Simulation summary

According to PBE0-D3(BJ) on r2SCAN+rVV10 geometries, the reaction Sn-O + HBr → Sn-Br + H-O of one molecule with one Sn-O bond in amorphous SnO2 (at one 2.05 Å bond picked as typical, with the attacked Sn bonded to 6 O, and the leaving O to 3 Sn at angles of 102° and 130° to the bond) (remark: a learned potential made the glass) has a calculated gap of the cell at Γ (before the molecule comes) of 3.08 eV, a calculated gap of the cell at Γ (with the molecule beside it, before it reacts) of 2.52 eV, a calculated gap of the cell at Γ (at the transition state) of 2.66 eV and a calculated gap of the cell at Γ (in the product) of 2.81 eV.
According to PBE0-D3(BJ) on r2SCAN+rVV10 geometries, the reaction Ge-Se + HF → Ge-F + H-Se of one molecule with one Ge-Se bond in amorphous GeSe2 network (single 2.44 Å bond picked for low TS energy, attacked Ge 2-fold coordinated by Se, leaving Se 2-fold coordinated by Ge, bond angle at that Se 94°) (remark: a learned potential made the glass) has a calculated gap of the cell at Γ (before the molecule comes) of 2.39 eV and a calculated gap of the cell at Γ (with the molecule beside it, before it reacts) of 2.41 eV.
At the PBE0-D3(BJ) on r2SCAN+rVV10 geometries level, the reaction Si-C + HBr → Si-Br + H-C of one molecule with one Si-C bond in amorphous SiOCN with 11 at.% H (Si40O40N18C10H14 model) (one typical scissile bond of 1.86 Å, first coordination shell of the attacked Si: 2 O, 1 N, 1 C, of the leaving C: 2 H, 2 Si at 109°, 110° and 112° from the bond) (remark: the glass is a bond-switching model; the highest of 2 saddles; a higher saddle may lie on the way) shows a calculated gap of the cell at Γ (at the transition state) of 5.54 eV.
At the PBE0-D3(BJ) on r2SCAN+rVV10 geometries level, the reaction Si-O + NH3 → Si-NH2 + H-O of one molecule with one Si-O bond in amorphous HfSiO4 network (one typical bond, r = 1.62 Å, θ(Si–O–Si) = 138°, nearest neighbors of attacked Si: 4 O, of leaving O: 2 Si) (remark: a learned potential made the glass) shows a calculated gap of the cell at Γ (before the molecule comes) of 6.57 eV, a calculated gap of the cell at Γ (with the molecule beside it, before it reacts) of 6.59 eV, a calculated gap of the cell at Γ (at the transition state) of 5.92 eV and a calculated gap of the cell at Γ (in the product) of 6.88 eV.
At the PBE0-D3(BJ) on r2SCAN+rVV10 geometries level, the reaction C-C + HBr → C-Br + H-C of one molecule with one C-C bond in amorphous carbon hydrogenated to 36 at.% H (model composition C96H54) (at one typical 1.57 Å bond, attacked C bonded to 1 H and 3 C, leaving C bonded to 4 C at 98°, 104° and 121° to the bond) (remark: the glass is a bond-switching model; the highest of 2 saddles; the product is barely a minimum) shows a calculated gap of the cell at Γ (at the transition state) of 3.01 eV.
At the PBE0-D3(BJ) on r2SCAN+rVV10 geometries level, the reaction Hf-N + H2 → Hf-H + H-N of one molecule with one Hf-N bond in amorphous Hf2Si2O5N2 network (for one representative 2.46 Å Hf–N bond, attacked Hf coordinated by 5 O and 3 N, leaving N by 1 Si and 3 Hf, at 94°, 94° and 127° to the breaking bond) (remark: a learned potential made the glass) shows a calculated gap of the cell at Γ (before the molecule comes) of 5.32 eV, a calculated gap of the cell at Γ (with the molecule beside it, before it reacts) of 5.27 eV and a calculated gap of the cell at Γ (in the product) of 5.10 eV.
At the PBE0-D3(BJ) on r2SCAN+rVV10 geometries level, the reaction Zn-O + H2O → Zn-OH + H-O of one molecule with one Zn-O bond in amorphous ZnSnO3 network (at one 1.98 Å bond picked for a low product, with the attacked Zn bonded to 5 O, and the leaving O to 2 Zn and 2 Sn at angles of 94°, 102° and 108° to the bond) (remark: a learned potential made the glass) shows a calculated gap of the cell at Γ (before the molecule comes) of 3.16 eV and a calculated gap of the cell at Γ (with the molecule beside it, before it reacts) of 3.11 eV.
At the r2SCAN+rVV10 level, the reaction Si-O + HCl → Si-Cl + H-O of one molecule with one Si-O bond in boron-doped amorphous silica (4 B per 15 Si, Si30B8O72 supercell) (one typical bond, r = 1.61 Å, θ(Si–O–Si) = 144°, nearest neighbors of attacked Si: 4 O, of leaving O: 2 Si) (remark: the glass is a bond-switching model) shows a calculated gap of the cell at Γ (before the molecule comes) of 6.21 eV, a calculated gap of the cell at Γ (with the molecule beside it, before it reacts) of 6.18 eV, a calculated gap of the cell at Γ (at the transition state) of 5.36 eV and a calculated gap of the cell at Γ (in the product) of 6.05 eV.
According to PBE0-D3(BJ) on r2SCAN+rVV10 geometries, the reaction Si-N + HCl → Si-Cl + H-N of one molecule with one Si-N bond in amorphous Si4O5N2 network (single 1.62 Å bond picked for low TS energy, attacked Si 4-fold coordinated by N, leaving N 2-fold coordinated by Si, bond angle at that N 142°) (remark: a learned potential made the glass; the attacked bond doesn't fully break) has a calculated gap of the cell at Γ (at the transition state) of 6.26 eV and a calculated gap of the cell at Γ (in the product) of 6.41 eV.
According to PBE0-D3(BJ) on r2SCAN+rVV10 geometries, the reaction Si-N + HCl → Si-Cl + H-N of one molecule with one Si-N bond in a-SiCN:H (21 at.% H, Si46N32C26H28) (at one 1.79 Å Si–N bond selected for a low-energy product, attacked Si coordinated by 1 H and 3 N, leaving N by 3 Si at 89° and 120° to that bond) (remark: the glass is a bond-switching model; this glass's gap and easiest reactions may be those of defects) has a calculated gap of the cell at Γ (before the molecule comes) of 3.19 eV, a calculated gap of the cell at Γ (with the molecule beside it, before it reacts) of 3.22 eV and a calculated gap of the cell at Γ (in the product) of 3.28 eV.
According to PBE0-D3(BJ) on r2SCAN+rVV10 geometries, the reaction S-S + H2O → S-OH + H-S of one molecule with one S-S bond in amorphous GeS2 (at one 2.05 Å bond picked as typical, with the attacked S bonded to 1 S and 1 Ge, and the leaving S to 1 S and 1 Ge at an angle of 101° to the bond) (remark: a learned potential made the glass; the highest of 2 saddles) has a calculated gap of the cell at Γ (at the transition state) of 2.88 eV.
According to PBE0-D3(BJ) on r2SCAN+rVV10 geometries, the reaction Si-O + H2 → Si-H + H-O of one molecule with one Si-O bond in SiO2 in a low-density amorphous state (one typical bond, r = 1.61 Å, θ(Si–O–Si) = 146°, nearest neighbors of attacked Si: 4 O, of leaving O: 2 Si) (remark: the glass is a bond-switching model; the attacked bond doesn't fully break) has a calculated gap of the cell at Γ (at the transition state) of 7.25 eV and a calculated gap of the cell at Γ (in the product) of 7.79 eV.
According to r2SCAN+rVV10, the reaction Al-O + NH3 → Al-NH2 + H-O of one molecule with one Al-O bond in amorphous LaAlO3 network (at one typical 1.79 Å bond of the attacked AlO4 unit, leaving O shared by 2 Al and 1 La, its other bonds at 93° and 126° to this one) (remark: a learned potential made the glass) has a calculated gap of the cell at Γ (before the molecule comes) of 4.14 eV and a calculated gap of the cell at Γ (with the molecule beside it, before it reacts) of 4.18 eV.
According to PBE0-D3(BJ) on r2SCAN+rVV10 geometries, the reaction Ti-O + H2S → Ti-SH + H-O of one molecule with one Ti-O bond in amorphous TiO2 (at one 2.17 Å bond picked as typical, with the attacked Ti bonded to 6 O, and the leaving O to 3 Ti at angles of 102° and 112° to the bond) (remark: a learned potential made the glass) has a calculated gap of the cell at Γ (before the molecule comes) of 4.96 eV and a calculated gap of the cell at Γ (with the molecule beside it, before it reacts) of 4.53 eV.
At the r2SCAN+rVV10 level, the reaction B-N + HBr → B-Br + H-N of one molecule with one B-N bond in amorphous SiBCN with 8 at.% H (Si28B24N54C8H10 model) (one reaction site selected for a low transition state, bond length 1.45 Å, 3 N on the attacked B, 1 H and 2 B on the leaving N, angles to that bond at N of 104° and 118°) (remark: the glass is a bond-switching model; this glass's gap and easiest reactions may be those of defects; the molecule splits at another bond first; the attacked bond doesn't fully break) shows a calculated gap of the cell at Γ (in the product) of 2.69 eV.
At the PBE0-D3(BJ) on r2SCAN+rVV10 geometries level, the reaction In-O + CH3OH → In-OCH3 + H-O of one molecule with one In-O bond in amorphous In2O3 network (for one 2.23 Å bond chosen for a low-energy transition state, attacked In bonded to 5 O, leaving O bonded to 4 In at 95°, 109° and 111° to that bond) (remark: a learned potential made the glass; the molecule falls apart with no barrier) shows a calculated gap of the cell at Γ (in the product) of 2.91 eV.
According to PBE0-D3(BJ) on r2SCAN+rVV10 geometries, the reaction Ta-N + CH3OH → Ta-OCH3 + H-N of one molecule with one Ta-N bond in amorphous Ta3N5 network (for one 2.11 Å bond chosen for a low-energy transition state, attacked Ta bonded to 6 N, leaving N bonded to 4 Ta at 95°, 119° and 148° to that bond) (remark: a learned potential made the glass) has a calculated gap of the cell at Γ (before the molecule comes) of 3.08 eV and a calculated gap of the cell at Γ (with the molecule beside it, before it reacts) of 2.68 eV.
According to PBE0-D3(BJ) on r2SCAN+rVV10 geometries, the reaction Si-Si + H2S → Si-SH + H-Si of one molecule with one Si-Si bond in a-Si:H supercell of composition H12Si108 (hydrogen atomic fraction 10%) (at one typical 2.29 Å bond, attacked Si bonded to 1 H and 3 Si, leaving Si bonded to 4 Si at 103°, 113° and 123° to the bond) (remark: a learned potential made the glass) has a calculated gap of the cell at Γ (before the molecule comes) of 2.23 eV and a calculated gap of the cell at Γ (with the molecule beside it, before it reacts) of 2.23 eV.
According to PBE0-D3(BJ) on r2SCAN+rVV10 geometries, the reaction Al-O + HCl → Al-Cl + H-O of one molecule with one Al-O bond in amorphous Zr2Al2O7 network (one scissile bond (1.78 Å, chosen for a low TS), attacked Al center bound to 4 O, leaving-group O to 1 Al and 2 Zr at 93° and 104° to the scissile bond) (remark: a learned potential made the glass; the molecule falls apart with no barrier; the attacked bond doesn't fully break) has a calculated gap of the cell at Γ (in the product) of 5.73 eV.
According to PBE0-D3(BJ) on r2SCAN+rVV10 geometries, the reaction La-O + NH3 → La-NH2 + H-O of one molecule with one La-O bond in amorphous La2O3 network (for one 2.55 Å bond chosen for a low-energy transition state, attacked La bonded to 6 O, leaving O bonded to 4 La at 89°, 94° and 122° to that bond) (remark: a learned potential made the glass; the attacked bond doesn't fully break) has a calculated gap of the cell at Γ (at the transition state) of 5.64 eV and a calculated gap of the cell at Γ (in the product) of 5.64 eV.
According to PBE0-D3(BJ) on r2SCAN+rVV10 geometries, the reaction As-As + HCl → As-Cl + H-As of one molecule with one As-As bond in amorphous As2Se3 network (one 2.52 Å bond taken as representative, with the attacked As bonded to 2 Se and 1 As and the leaving As bonded to 2 Se and 1 As at angles of 93° and 106° to the bond) (remark: a learned potential made the glass; the highest of 4 saddles) has a calculated gap of the cell at Γ (at the transition state) of 1.81 eV.
At the r2SCAN+rVV10 level, the reaction W-O + NH3 → W-NH2 + H-O of one molecule with one W-O bond in amorphous WO3 network (W–O bond length 1.69 Å (typical site), attacked W coordination 6 O, leaving O coordination 1 W) (remark: a learned potential made the glass; its cells are open ones, with large voids; the attacked bond doesn't fully break) shows a calculated gap of the cell at Γ (at the transition state) of 1.44 eV and a calculated gap of the cell at Γ (in the product) of 1.97 eV.
According to PBE0-D3(BJ) on r2SCAN+rVV10 geometries, the reaction Sc-O + HF → Sc-F + H-O of one molecule with one Sc-O bond in amorphous Sc2O3 network (for one 2.06 Å bond chosen for a low-energy transition state, attacked Sc bonded to 6 O, leaving O bonded to 4 Sc at 98°, 103° and 145° to that bond) (remark: a learned potential made the glass; the molecule falls apart with no barrier; the attacked bond doesn't fully break) has a calculated gap of the cell at Γ (in the product) of 5.94 eV.
At the PBE0-D3(BJ) on r2SCAN+rVV10 geometries level, the reaction Ge-Se + CH3OH → Ge-OCH3 + H-Se of one molecule with one Ge-Se bond in amorphous GeSe network (at one 2.58 Å bond picked as typical, with the attacked Ge bonded to 2 Se and 1 Ge, and the leaving Se to 3 Ge at angles of 92° and 93° to the bond) (remark: a learned potential made the glass) shows a calculated gap of the cell at Γ (before the molecule comes) of 1.97 eV, a calculated gap of the cell at Γ (with the molecule beside it, before it reacts) of 1.93 eV, a calculated gap of the cell at Γ (at the transition state) of 1.88 eV and a calculated gap of the cell at Γ (in the product) of 1.83 eV.
According to r2SCAN+rVV10, the reaction Al-N + H2S → Al-SH + H-N of one molecule with one Al-N bond in amorphous AlN network (reaction at one typical 1.9 Å bond, where the attacked Al has 4 N ligands and the departing N binds 4 Al at 112°, 116° and 121° to that bond) (remark: a learned potential made the glass; the molecule falls apart with no barrier; the attacked bond doesn't fully break) has a calculated gap of the cell at Γ (in the product) of 2.12 eV.
According to PBE0-D3(BJ) on r2SCAN+rVV10 geometries, the reaction Nb-O + HBr → Nb-Br + H-O of one molecule with one Nb-O bond in amorphous Nb2O5 network (one bond chosen for a low-lying TS, d(Nb–O) = 3.39 Å, ∠Nb–O–Nb = 113° and 134° from this bond, 5 O on the attacked Nb, 2 Nb on the leaving O) (remark: a learned potential made the glass) has a calculated gap of the cell at Γ (before the molecule comes) of 5.05 eV.
At the PBE0-D3(BJ) on r2SCAN+rVV10 geometries level, the reaction In-O + H2S → In-SH + H-O of one molecule with one In-O bond in amorphous InGaZnO4 network (reaction at one typical 2.12 Å bond, where the attacked In has 5 O ligands and the departing O binds 4 In at 90°, 99° and 117° to that bond) (remark: a learned potential made the glass; the attacked bond doesn't fully break) shows a calculated gap of the cell at Γ (at the transition state) of 2.88 eV and a calculated gap of the cell at Γ (in the product) of 2.76 eV.
At the PBE0-D3(BJ) on r2SCAN+rVV10 geometries level, the reaction Si-O + HCl → Si-Cl + H-O of one molecule with one Si-O bond in amorphous SiO_x (x = 1.75) in a supercell of composition Si40O70 (one selected typical bond of 1.62 Å, first shell of 3 O and 1 Si around the attacked Si and 2 Si around the departing O, whose bond angle is 156°) (remark: the glass is a bond-switching model) shows a calculated gap of the cell at Γ (before the molecule comes) of 6.54 eV, a calculated gap of the cell at Γ (with the molecule beside it, before it reacts) of 6.63 eV, a calculated gap of the cell at Γ (at the transition state) of 6.23 eV and a calculated gap of the cell at Γ (in the product) of 6.49 eV.
At the PBE0-D3(BJ) on r2SCAN+rVV10 geometries level, the reaction Si-O + NH3 → Si-NH2 + H-O of one molecule with one Si-O bond in amorphous CaMgSi2O6 network (at one typical 1.68 Å bond of the attacked SiO4 unit, leaving O shared by 2 Si and 1 Ca, its other bonds at 89° and 124° to this one) (remark: a learned potential made the glass) shows a calculated gap of the cell at Γ (before the molecule comes) of 6.59 eV, a calculated gap of the cell at Γ (with the molecule beside it, before it reacts) of 6.37 eV and a calculated gap of the cell at Γ (in the product) of 6.57 eV.
At the r2SCAN+rVV10 level, the reaction Si-O + H2S → Si-SH + H-O of one molecule with one Si-O bond in SiO2 glass with six Si atoms per OH group (represented by Si36O75H6) (single 1.63 Å bond picked for low TS energy, attacked Si 4-fold coordinated by O, leaving O 2-fold coordinated by Si, bond angle at that O 136°) (remark: the glass is a bond-switching model) shows a calculated gap of the cell at Γ (before the molecule comes) of 6.21 eV, a calculated gap of the cell at Γ (with the molecule beside it, before it reacts) of 4.87 eV, a calculated gap of the cell at Γ (at the transition state) of 5.65 eV and a calculated gap of the cell at Γ (in the product) of 4.74 eV.
According to PBE0-D3(BJ) on r2SCAN+rVV10 geometries, the reaction Si-Si + HCl → Si-Cl + H-Si of one molecule with one Si-Si bond in amorphous SiO_x (x = 1.5) in a supercell of composition Si44O66 (single reaction site chosen for low ETS, 2.3 Å bond, first shell of attacked Si: 2 O and 2 Si, of leaving Si: 3 O and 1 Si, θ at the leaving atom = 107°, 108° and 116° relative to the bond) (remark: the glass is a bond-switching model) has a calculated gap of the cell at Γ (before the molecule comes) of 4.58 eV, a calculated gap of the cell at Γ (with the molecule beside it, before it reacts) of 4.62 eV, a calculated gap of the cell at Γ (at the transition state) of 4.60 eV and a calculated gap of the cell at Γ (in the product) of 4.66 eV.
According to PBE0-D3(BJ) on r2SCAN+rVV10 geometries, the reaction Si-O + CH3OH → Si-OCH3 + H-O of one molecule with one Si-O bond in amorphous La2Si2O7 network (at one typical 1.64 Å bond of the attacked SiO4 unit, leaving O shared by 1 Si and 2 La, its other bonds at 86° and 165° to this one) (remark: a learned potential made the glass) has a calculated gap of the cell at Γ (before the molecule comes) of 6.68 eV.